Simulation summary

- monoclinic hafnium oxide [P2_1/c, no. 14], Be_Hf, charge -1, spin 1/2, about C1 symmetry, nucleus: Hf with 7 O at 2.02 to 2.25 Å, 4.23 Å from the atom with the most spin: r²SCAN on HSE06 geometries (remark: this charge is never the stable one; the isotropic part lacks core polarization) ¹⁷⁷Hf Fermi contact hyperfine interaction 28.4 MHz, axial part (A∥ − A_iso)/2 of the ¹⁷⁷Hf hyperfine tensor 5.21 MHz
- ordered Hf0.5Zr0.5O2 [Pc, no. 7], W_Hf, polar orthorhombic phase, Hf and Zr in alternate (001) planes, charge 0, spin 1, about C1 symmetry, nucleus: Hf with 7 O at 2.05 to 2.25 Å, 3.53 Å from the atom with the most spin: HSE06 (remark: hardly checked against measurements for such a metal; the isotropic part lacks core polarization) ¹⁷⁷Hf Fermi contact hyperfine interaction 5.41 MHz, axial part (A∥ − A_iso)/2 of the ¹⁷⁷Hf hyperfine tensor 0.34 MHz